formula  space group  theory  remark  formation energy per atom [eV atom⁻¹]
Al₄ZrC₄  P3̄m1  optB88-vdW  doubtful: it includes the strain energy of another functional's geometry  -0.47